With HSE06, we obtain for ZnInAsTe (#160) a calculated bandgap energy of 1.02 eV.
With r2SCAN, we obtain for ScZnSn (#194) a calculated bandgap energy of 0.00 eV.
Calculations on Ca2FeRh2 (#71) with HSE06 yield a calculated bandgap energy of 0.00 eV.
With HSE06, we obtain for C17H11IN6 (#9) a calculated bandgap energy of 2.12 eV.
Calculations on Mn3O5F (C2/m) with HSE06 yield a calculated bandgap energy of 0.00 eV.
With HSE06, we obtain for BiNpO4 (#123) a calculated bandgap energy of 0.87 eV.
With HSE06, we obtain for FeCoNiGa (#216) a calculated bandgap energy of 0.00 eV.
Calculations on C8H12N2O3 (#4) with r2SCAN+rVV10 yield a calculated bandgap energy of 4.94 eV.
Calculations on Li2Mg2US6 (#12) with HSE06 yield a calculated bandgap energy of 2.14 eV.
Calculations on Rh2ZnSn2 (#127) with HSE06 yield a calculated bandgap energy of 0.00 eV.
Calculations on RbPb2CeCl8 (#10) with HSE06 yield a calculated bandgap energy of 4.12 eV.
With HSE06, we obtain for Na5SbO5 (#15) a calculated bandgap energy of 3.41 eV.
With HSE06, we obtain for YF3 (#185) a calculated bandgap energy of 10.08 eV.
Calculations on NaBaHgAs (F-43m) with HSE06 yield a calculated bandgap energy of 1.11 eV.
With HSE06, we obtain for CuMnTeO6 (#102) a calculated bandgap energy of 0.99 eV.
Calculations on BaCaZrSnO6 (#216) with HSE06 yield a calculated bandgap energy of 5.65 eV.
With r2SCAN, we obtain for RuRh3Pt4 (#12) a calculated bandgap energy of 0.00 eV.
With r2SCAN+rVV10, we obtain for In2SbSe (#123) a calculated bandgap energy of 0.00 eV.
Calculations on LaZnGa3 (I-4m2) with r2SCAN yield a calculated bandgap energy of 0.00 eV.
Calculations on NaNiIO6 (P312) with GW (G₀W₀@r2SCAN) yield a calculated bandgap energy of 3.02 eV.
Calculations on BaHfBr6 (#12) with HSE06 yield a calculated bandgap energy of 3.96 eV.
Calculations on RbBiCuBr6 (#1) with r2SCAN+U+rVV10 yield a calculated bandgap energy of 0.90 eV.
With r2SCAN, we obtain for YCuIn4 (#63) a calculated bandgap energy of 0.00 eV.
With HSE06, we obtain for FeGeO (#38) a calculated bandgap energy of 0.00 eV.